Simulation summary

[r2SCAN] BiLa3S6 (space group P21/m): shear elastic modulus = 33 GPa, elastic modulus = 85 GPa
[r2SCAN] Ti5Al3C (space group P63/mcm): ⟨ε2^inter⟩ (λ = 800–2500 nm) = 37.1, spectrally averaged (700–1350 nm) volume-normalised absorption of a small nanosphere in water = 4.6 μm² per μm³, spectrally averaged (400–700 nm) volume-normalised absorption of a small nanosphere in water = 18.3 μm² per μm³
[r2SCAN] Au12TlSn6 (space group R-3): inverse absorption coefficient α⁻¹ at 30.4 nm from time-dependent density functional theory = 10.9 nm, inverse absorption coefficient α⁻¹ at 58.4 nm from time-dependent density functional theory = 11.8 nm, reflectivity at 30.4 nm (TDDFT) = 1.34 %, reflectivity at 58.4 nm (TDDFT) = 4.4 %, absorption length ratio L_abs(30.4 nm)/L_abs(58.4 nm) = 0.93
[r2SCAN] NiAs-type PtSn: net magnetization = 0.00 μB per atom
[r2SCAN+rVV10] InAlO2 (space group Pna21): D_calc = 4.55 g/cm^3, energy above the lowest-energy combination of other phases = 209 meV/atom, atomisation energy per atom = 5.32 eV atom⁻¹
[r2SCAN+U] Cr3O24S6Zn (space group R3): shear elastic modulus = 38 GPa, elastic modulus = 94 GPa
[the Boltzmann equation for a metal (on r2SCAN's electron-phonon coupling, with PBEsol's spin-orbit correction)] IrNiP (space group F-43m): r2SCAN electron mean free path at 300 K, including any spin-orbit correction = 12.7 nm, phonon-limited electrical resistivity at 300 K (r2SCAN, including any spin-orbit correction) = 10.97 uOhm cm, line resistivity at 8 nm linewidth and 300 K (square cross-section, r2SCAN with any spin-orbit coupling correction) = 27.5 uOhm cm, electron momentum relaxation time at 300 K (Drude model) = 13.7 fs, maximum-to-minimum directional resistivity ratio from r2SCAN with any spin-orbit coupling correction = 1.00, minimum over directions of the phonon-limited resistivity ρ at 300 K (r2SCAN, with SOC correction if any) = 10.97 uOhm cm
[r2SCAN] CaHfNi2 (space group Fm-3m): net magnetization = 0.00 μB per atom
[r2SCAN] BaO4Te (space group Pbcn): D_calc = 5.30 g/cm^3, energy above the lowest-energy combination of other phases = -44 meV/atom, atomisation energy per atom = 4.56 eV atom⁻¹
[r2SCAN] Au6Ge3Sr2(11-26) surface (space group R-3c): specific surface energy = 0.65 J m⁻²
[r2SCAN+rVV10] Ag2CdSe3SiTe (space group Cm): shear elastic modulus = 13 GPa, elastic modulus = 37 GPa
[G0W0 from HSE06 with spin-orbit coupling] CaHfPt (space group P4/nmm): classification margin from one-shot GW = 1.88 eV